{"compound": "monoclinic Ga2S3", "space_group": "Cc", "system": "+4.5% shear strain between [100] and [010]", "measured": "unstrained Ga2S3 (Cc): band gap = 3.4 eV", "method": "PBE", "theoretical band gap [eV]": 1.58}
{"compound": "rock-salt LiBr", "space_group": "Fm-3m", "measured": "Poisson's ratio = 0.259 (rock salt, 300 K, Hill average of single-crystal elastic constants, ultrasonic pulse), longitudinal speed of sound = 3.613 km/s (rock salt, 300 K, Hill average of single-crystal elastic constants, ultrasonic pulse), transverse speed of sound = 2.072 km/s (NaCl structure, polycrystal, derived from elastic constants and density, VRH average), Debye temperature = 274 K (rocksalt, calorimetric, low-temperature limit)", "method": "PBE+D3(BJ)", "Poisson's ratio (Hill average)": 0.205, "longitudinal speed of sound in a polycrystal [km/s]": 4.191, "transverse speed of sound in a polycrystal [km/s]": 2.554, "elastic Debye temperature [K]": 310.5}
{"compound": "Li3Bi", "space_group": "P63/mmc", "method": "PBE", "remark": "doubtful", "mean electronic relative permittivity": 10.22, "long-wavelength refractive index (mean over directions)": 3.198}
{"compound": "NdZn2Si2", "space_group": "I4/mmm", "system": "on the lattice of NdNi2Si2", "method": "PBEsol", "density of states within about 0.2 eV of the Fermi level [states/eV per atom]": 1.348, "spin polarisation near the Fermi level [%]": 79.23, "largest spin moment on one atom [μB]": 3.095}
{"compound": "ordered HgSe0.5Te0.5", "space_group": "R3m", "system": "+1% uniaxial strain along [0001]", "method": "PBE", "theoretical band gap [eV]": 0.00}
{"compound": "LiHg5O3F5", "space_group": "R3m", "method": "SevenNet-0 (machine-learned potential)", "bulk modulus [GPa]": 50}
{"compound": "omega-Ti", "method": "PBE", "lowest optical phonon at the zone centre (negative if imaginary) [cm⁻¹]": 135.4}
{"compound": "ScPb2NbO6", "space_group": "Pmm2", "system": "-2% biaxial strain in the (010) plane", "method": "PBE", "hole mass (harmonic mean over directions) [m_e]": 0.466}
{"compound": "MnFePtNi5", "space_group": "P4/mmm", "method": "PBEsol", "volume [Å³ per atom]": 11.5}
{"compound": "Ba3ZrHf2O9", "space_group": "P4/mmm", "system": "+0.5% biaxial strain in the (001) plane", "method": "HSE06@PBE", "theoretical band gap [eV]": 5.18}
{"compound": "Y2Sc2InN5", "space_group": "I4mm", "method": "HSE06", "theoretical band gap [eV]": 1.31}
{"compound": "GaAl2P3", "space_group": "P3m1", "system": "-1.6% biaxial strain in the (0001) plane", "method": "LDA", "lattice constant a [Å]": 3.772, "lattice constant c [Å]": 9.470, "density [g/cm³]": 3.083, "mean distance to the nearest neighbour [Å]": 2.324, "shortest distance from Al to its first shell of neighbours [Å]": 2.325, "longest distance from Al to its first shell of neighbours [Å]": 2.351}
{"compound": "Si2N2O", "space_group": "Cmc21", "system": "-0.8% biaxial strain in the (001) plane", "method": "HSE06", "theoretical smallest direct gap [eV]": 6.651}
{"compound": "L12 PdFe3", "method": "r²SCAN", "remark": "doubtful: it includes the strain energy of another functional's geometry", "formation energy [eV per atom]": 0.02}
{"compound": "Zr6CN5", "space_group": "C2/m", "method": "PET-OMAD-S (machine-learned potential)", "remark": "without LO-TO splitting", "highest zone-center phonon [cm⁻¹]": 597}
{"compound": "Bi2SSeTe", "space_group": "R3m", "system": "-0.5% biaxial strain in the (0001) plane", "method": "SevenNet-l3i5+D3(BJ) (machine-learned potential)", "volume [Å³ per atom]": 28.7}
{"compound": "Fe3Co2Mn", "space_group": "P-3m1", "method": "PBEsol", "density of states within about 0.2 eV of the Fermi level [states/eV per atom]": 0.980, "spin polarisation near the Fermi level [%]": 28.82, "largest spin moment on one atom [μB]": 2.593}
{"compound": "Sr2MgWO6", "space_group": "I4/m", "system": "at 20 GPa", "method": "PET-MAD-S 1.6 (machine-learned potential)", "volume [Å³ per atom]": 11.1}
{"compound": "AlBP2", "space_group": "R3m", "system": "at 3 GPa", "method": "PBEsol", "theoretical band gap [eV]": 0.22}
{"compound": "MoSTe", "system": "atomically thin sheet", "method": "r²SCAN", "remark": "doubtful", "ionization energy [eV]": 5.48}
{"compound": "NiAuIn", "space_group": "P6_3/mmc", "method": "PBEsol", "remark": "doubtful: it includes the strain energy of another functional's geometry", "formation energy [eV per atom]": 0.08}
{"compound": "GeSb2Te4", "space_group": "I-4m2", "system": "at 1.5 GPa", "method": "r²SCAN", "change in volume [%]": -3.076}
{"compound": "MgMnOSe", "space_group": "Pm", "system": "-1% biaxial strain in the (010) plane", "method": "PBE", "lattice constant a [Å]": 6.207, "lattice constant b [Å]": 3.341, "lattice constant c [Å]": 6.405, "density [g/cm³]": 4.766, "mean distance to the nearest neighbour [Å]": 2.256, "shortest distance from Mg to its first shell of neighbours [Å]": 2.128}
{"compound": "wurtzite Si0.5Ge0.5", "method": "LDA", "volume [Å³ per atom]": 20.6}
{"compound": "Fe3CoPtNi", "space_group": "P3m1", "system": "-2.25% biaxial strain in the (0001) plane, other dimensions held", "method": "LDA", "mean distance to the nearest neighbour [Å]": 2.326, "shortest distance from Pt to its first shell of neighbours [Å]": 2.482, "longest distance from Pt to its first shell of neighbours [Å]": 2.694}
{"compound": "ordered Ba0.5Sr0.5HfO3", "space_group": "P4/mmm", "method": "HSE06", "theoretical band gap [eV]": 5.18}
{"compound": "WSnSi", "space_group": "Cm", "method": "PBEsol", "density of states within about 0.4 eV of the Fermi level [states/eV per atom]": 0.257}
{"compound": "ordered Ga0.75Al0.25As", "space_group": "I-42m", "system": "+2% uniaxial strain along [100]", "method": "SCAN", "hole mass (harmonic mean over directions) [m_e]": 0.132}
{"compound": "Mg4GeSiO8", "space_group": "P3m1", "system": "on the lattice of Mg4SnSiO8", "method": "PBEsol", "electron effective mass [electron masses]": 0.39}
{"compound": "Li4BaMgSi2", "space_group": "Pmm2", "system": "-1.2% biaxial strain in the (100) plane", "method": "MACE-MPA-0 (machine-learned potential)", "remark": "doubtful: it relaxed to a cell whose proportions differ from the given one's by over 8%", "volume [Å³ per atom]": 20.4}
{"compound": "ordered Sn0.5Si0.5O2", "space_group": "Cmmm", "system": "-2% biaxial strain in the (001) plane", "method": "r2SCANh", "theoretical smallest direct gap [eV]": 4.182}
{"compound": "ordered In0.25Ga0.125Al0.625N", "space_group": "P3m1", "system": "+0.8% biaxial strain in the (0001) plane", "method": "PBE", "strain normal to the (0001) plane [%]": -0.433}